Calculated properties

PBE+D3(BJ) predicts that a two-dimensional structure of W$_{3}$S$_{4}$Se$_{2}$ in Cm, No. 8 (2L) (remark: doubtful) has an ionisation energy of 5.6 eV.
DFT-LDA predicts that the (10$\bar{1}$0) wurtzite BP surface (film 8.3 angstroms in thickness) has an ionisation energy of 5.3 eV.
HSE06@PBE gives the (110) cubic CdF$_{2}$ surface (film 5.8 angstroms in thickness) an ionisation energy of 8.9 eV. Experiment gives CdF2 (Fm-3m) an ionisation energy of 11.7 eV (photoemission threshold, Ar-sputtered and annealed surface, UPS).
HSE06@PBE predicts that the (11-20) surface of CdZnSeTe in R3m (6.6 Å film) has an ionisation energy of 6.0 eV.
PBE+D3(BJ) predicts that a two-dimensional structure of 1T-SnS$_{2}$ (4L) has an ionisation energy of 6.6 eV. In the lab, SnS2 (P-3m1) shows an ionisation energy of 6.44 eV (single crystal, 300 K, slight surface contamination, possible band bending, XPS).
DFT-LDA gives a neutral Cd vacancy in a sheet of Cd2HgCl6 (27-atom cell) an ionisation energy of 8.0 eV.
DFT (PBE) predicts that the (11-20) surface of BaSrF4 in R-3m (8.6 Å film) has an ionisation energy of 6.4 eV.
PBE+D3(BJ) predicts that a sheet of BiSb3Se3Te3 in Pm (1 layer) (remark: doubtful) has an ionisation energy of 5.0 eV.